{"compound": "Ni2CaBaSi2", "space_group": "No. 99", "method": "r2SCAN+rVV10", "energy cost of exfoliation per unit area (ΔE_exf) [meV/Å^2]": 47.7, "energy per atom required to isolate a layer from the bulk [meV atom⁻¹]": 126, "single-layer electronic density of states at the Fermi energy [per eV per atom]": 0.73, "single-layer work function Φ [eV]": 2.57, "monolayer thickness between outermost atomic centers [Å]": 5.03}
{"compound": "Cu2LaSr", "space_group": "No. 160", "method": "r2SCAN+rVV10", "energy cost of exfoliation per unit area (ΔE_exf) [meV/Å^2]": 54.2, "energy per atom required to isolate a layer from the bulk [meV atom⁻¹]": 212, "single-layer electronic density of states at the Fermi energy [per eV per atom]": 0.79, "ΔV_vac across the monolayer [eV]": 0.03, "monolayer thickness between outermost atomic centers [Å]": 3.77}
{"compound": "SrSb2F12", "space_group": "P-1", "method": "r2SCAN+rVV10", "energy cost of exfoliation per unit area (ΔE_exf) [meV/Å^2]": 17.6, "energy per atom required to isolate a layer from the bulk [meV atom⁻¹]": 27, "monolayer IP [eV]": 11.22}
{"compound": "Ti2SbSe6", "space_group": "No. 12", "method": "r2SCAN+rVV10", "energy cost of exfoliation per unit area (ΔE_exf) [meV/Å^2]": 18.1, "energy per atom required to isolate a layer from the bulk [meV atom⁻¹]": 71, "interlayer binding energy for an energetically more favourable stacking [meV/Å^2]": 19.9, "single-layer electronic density of states at the Fermi energy [per eV per atom]": 0.21, "single-layer work function Φ [eV]": 5.64}
{"compound": "PbLiRbSe2", "space_group": "No. 12", "method": "r2SCAN+rVV10", "energy cost of exfoliation per unit area (ΔE_exf) [meV/Å^2]": 15.3, "energy per atom required to isolate a layer from the bulk [meV atom⁻¹]": 63, "interlayer binding energy for an energetically more favourable stacking [meV/Å^2]": 16.1}
{"compound": "CaAtCl", "space_group": "No. 12", "method": "r2SCAN+rVV10", "energy cost of exfoliation per unit area (ΔE_exf) [meV/Å^2]": 10.8, "energy per atom required to isolate a layer from the bulk [meV atom⁻¹]": 58, "monolayer IP [eV]": 6.42}
{"compound": "MoP2O8", "space_group": "No. 164", "method": "r2SCAN+rVV10", "energy cost of exfoliation per unit area (ΔE_exf) [meV/Å^2]": 53.7, "energy per atom required to isolate a layer from the bulk [meV atom⁻¹]": 112, "monolayer IP [eV]": 10.02, "E_vac − E_CBM (monolayer) [eV]": 8.78, "monolayer thickness between outermost atomic centers [Å]": 6.42}
{"compound": "zirconium pentatelluride", "space_group": "No. 8", "method": "r2SCAN+rVV10", "energy cost of exfoliation per unit area (ΔE_exf) [meV/Å^2]": 18.1, "energy per atom required to isolate a layer from the bulk [meV atom⁻¹]": 84, "ΔV_vac across the monolayer [eV]": 0.02}
{"compound": "PtSeS", "space_group": "C2/m", "method": "r2SCAN+rVV10", "energy cost of exfoliation per unit area (ΔE_exf) [meV/Å^2]": 19.4, "energy per atom required to isolate a layer from the bulk [meV atom⁻¹]": 73, "interlayer binding energy for an energetically more favourable stacking [meV/Å^2]": 21.0}
{"compound": "C10H14CuIS2", "space_group": "No. 12", "method": "r2SCAN+rVV10", "energy cost of exfoliation per unit area (ΔE_exf) [meV/Å^2]": 9.3, "energy per atom required to isolate a layer from the bulk [meV atom⁻¹]": 15, "interlayer binding energy without relaxation of the isolated layer [meV/Å^2]": 11.7}
{"compound": "Dy2Te5O13", "space_group": "No. 2", "method": "r2SCAN+rVV10", "remark": "4f levels left out", "energy cost of exfoliation per unit area (ΔE_exf) [meV/Å^2]": 47.5, "energy per atom required to isolate a layer from the bulk [meV atom⁻¹]": 68, "monolayer IP [eV]": 5.83, "E_vac − E_CBM (monolayer) [eV]": 2.29}
{"compound": "indium sulfide", "space_group": "No. 12", "method": "r2SCAN+rVV10", "energy cost of exfoliation per unit area (ΔE_exf) [meV/Å^2]": 19.4, "energy per atom required to isolate a layer from the bulk [meV atom⁻¹]": 48, "monolayer IP [eV]": 6.98, "E_vac − E_CBM (monolayer) [eV]": 5.38}
{"compound": "CaTlTeI", "space_group": "No. 160", "method": "r2SCAN+rVV10", "energy cost of exfoliation per unit area (ΔE_exf) [meV/Å^2]": 20.6, "energy per atom required to isolate a layer from the bulk [meV atom⁻¹]": 91, "interlayer binding energy for an energetically more favourable stacking [meV/Å^2]": 21.5, "ΔV_vac across the monolayer [eV]": 1.60}
{"compound": "MnBaSi", "space_group": "No. 63", "method": "r2SCAN+rVV10", "energy cost of exfoliation per unit area (ΔE_exf) [meV/Å^2]": 22.8, "energy per atom required to isolate a layer from the bulk [meV atom⁻¹]": 70, "interlayer binding energy for an energetically more favourable stacking [meV/Å^2]": 27.0, "single-layer electronic density of states at the Fermi energy [per eV per atom]": 0.26, "energy overlap between the valence and conduction bands of a single layer [eV]": 0.12}
{"compound": "Er2Te5O13", "space_group": "P-1", "method": "r2SCAN+rVV10", "remark": "4f levels left out", "energy cost of exfoliation per unit area (ΔE_exf) [meV/Å^2]": 48.7, "energy per atom required to isolate a layer from the bulk [meV atom⁻¹]": 69, "monolayer IP [eV]": 5.82, "E_vac − E_CBM (monolayer) [eV]": 2.26}
{"compound": "GST-427", "space_group": "No. 166", "method": "r2SCAN+rVV10", "energy cost of exfoliation per unit area (ΔE_exf) [meV/Å^2]": 20.3, "energy per atom required to isolate a layer from the bulk [meV atom⁻¹]": 24, "monolayer IP [eV]": 4.66, "E_vac − E_CBM (monolayer) [eV]": 4.13}
{"compound": "LaSe2I2", "space_group": "No. 2", "method": "r2SCAN+rVV10", "energy cost of exfoliation per unit area (ΔE_exf) [meV/Å^2]": 11.2, "energy per atom required to isolate a layer from the bulk [meV atom⁻¹]": 67, "monolayer IP [eV]": 6.48}
{"compound": "Ta2PdSe2S4", "space_group": "C2/m", "method": "r2SCAN+rVV10", "energy cost of exfoliation per unit area (ΔE_exf) [meV/Å^2]": 22.5, "energy per atom required to isolate a layer from the bulk [meV atom⁻¹]": 77, "single-layer electronic density of states at the Fermi energy [per eV per atom]": 0.16, "energy overlap between the valence and conduction bands of a single layer [eV]": 0.42, "single-layer work function Φ [eV]": 5.39}
{"compound": "SnGeS2", "space_group": "No. 6", "method": "r2SCAN+rVV10", "energy cost of exfoliation per unit area (ΔE_exf) [meV/Å^2]": 26.2, "energy per atom required to isolate a layer from the bulk [meV atom⁻¹]": 140, "ΔV_vac across the monolayer [eV]": 0.36}
{"compound": "C24H20N2O10Pb2", "space_group": "No. 2", "method": "r2SCAN+rVV10", "energy cost of exfoliation per unit area (ΔE_exf) [meV/Å^2]": 14.5, "energy per atom required to isolate a layer from the bulk [meV atom⁻¹]": 16, "monolayer IP [eV]": 6.47}
{"compound": "SnGe6Te8", "space_group": "R-3", "method": "r2SCAN+rVV10", "energy cost of exfoliation per unit area (ΔE_exf) [meV/Å^2]": 19.2, "energy per atom required to isolate a layer from the bulk [meV atom⁻¹]": 105, "monolayer IP [eV]": 5.20}
{"compound": "Ni2TiTe3", "space_group": "P21/m", "method": "r2SCAN+rVV10", "energy cost of exfoliation per unit area (ΔE_exf) [meV/Å^2]": 23.7, "energy per atom required to isolate a layer from the bulk [meV atom⁻¹]": 80, "single-layer electronic density of states at the Fermi energy [per eV per atom]": 0.54, "single-layer work function Φ [eV]": 4.86, "net magnetic moment of the monolayer [μB per formula unit]": 0.98}
{"compound": "manganese ditelluride", "space_group": "No. 166", "method": "r2SCAN+rVV10", "energy cost of exfoliation per unit area (ΔE_exf) [meV/Å^2]": 13.7, "energy per atom required to isolate a layer from the bulk [meV atom⁻¹]": 61, "interlayer binding energy without relaxation of the isolated layer [meV/Å^2]": 17.8, "interlayer binding energy for an energetically more favourable stacking [meV/Å^2]": 21.6, "single-layer electronic density of states at the Fermi energy [per eV per atom]": 0.39}
{"compound": "YH2Br", "space_group": "No. 166", "method": "r2SCAN+rVV10", "energy cost of exfoliation per unit area (ΔE_exf) [meV/Å^2]": 14.9, "energy per atom required to isolate a layer from the bulk [meV atom⁻¹]": 23, "monolayer IP [eV]": 5.41, "E_vac − E_CBM (monolayer) [eV]": 3.35}
{"compound": "BaCa3Ni2", "space_group": "C2/m", "method": "r2SCAN+rVV10", "energy cost of exfoliation per unit area (ΔE_exf) [meV/Å^2]": 56.0, "energy per atom required to isolate a layer from the bulk [meV atom⁻¹]": 240, "single-layer electronic density of states at the Fermi energy [per eV per atom]": 0.61, "single-layer work function Φ [eV]": 2.96, "net magnetic moment of the monolayer [μB per formula unit]": 0.36}
{"compound": "PbHI3", "space_group": "No. 2", "method": "r2SCAN+rVV10", "energy cost of exfoliation per unit area (ΔE_exf) [meV/Å^2]": 11.5, "energy per atom required to isolate a layer from the bulk [meV atom⁻¹]": 51, "monolayer IP [eV]": 6.30}
{"compound": "GaZn2F8", "space_group": "No. 2", "method": "r2SCAN+rVV10", "remark": "The free layer's work function lies outside the usual range, so it may be wrong", "energy cost of exfoliation per unit area (ΔE_exf) [meV/Å^2]": 16.7, "energy per atom required to isolate a layer from the bulk [meV atom⁻¹]": 45, "single-layer electronic density of states at the Fermi energy [per eV per atom]": 0.38, "single-layer work function Φ [eV]": 9.95}
{"compound": "V2TeSe3", "space_group": "No. 6", "method": "r2SCAN+rVV10", "energy cost of exfoliation per unit area (ΔE_exf) [meV/Å^2]": 23.4, "energy per atom required to isolate a layer from the bulk [meV atom⁻¹]": 83, "single-layer electronic density of states at the Fermi energy [per eV per atom]": 0.28, "ΔV_vac across the monolayer [eV]": 0.27, "net magnetic moment of the monolayer [μB per formula unit]": 2.62}
{"compound": "CdC2H3PO3·H2O", "space_group": "Pmn21", "method": "r2SCAN+rVV10", "energy cost of exfoliation per unit area (ΔE_exf) [meV/Å^2]": 16.3, "energy per atom required to isolate a layer from the bulk [meV atom⁻¹]": 18, "interlayer binding energy without relaxation of the isolated layer [meV/Å^2]": 19.9, "monolayer IP [eV]": 6.20, "E_vac − E_CBM (monolayer) [eV]": 1.57}
{"compound": "SnGe2Te2Se", "space_group": "No. 36", "method": "r2SCAN+rVV10", "energy cost of exfoliation per unit area (ΔE_exf) [meV/Å^2]": 12.7, "energy per atom required to isolate a layer from the bulk [meV atom⁻¹]": 75, "interlayer binding energy for an energetically more favourable stacking [meV/Å^2]": 22.9}
{"compound": "V2CrSe6", "space_group": "No. 12", "method": "r2SCAN+rVV10", "energy cost of exfoliation per unit area (ΔE_exf) [meV/Å^2]": 21.4, "energy per atom required to isolate a layer from the bulk [meV atom⁻¹]": 70, "interlayer binding energy for an energetically more favourable stacking [meV/Å^2]": 21.7, "single-layer electronic density of states at the Fermi energy [per eV per atom]": 0.30, "single-layer work function Φ [eV]": 5.69}
{"compound": "Pd(SO4)2·2H2O", "space_group": "No. 14", "method": "r2SCAN+rVV10", "energy cost of exfoliation per unit area (ΔE_exf) [meV/Å^2]": 29.3, "energy per atom required to isolate a layer from the bulk [meV atom⁻¹]": 44, "interlayer binding energy without relaxation of the isolated layer [meV/Å^2]": 44.1, "monolayer IP [eV]": 8.55}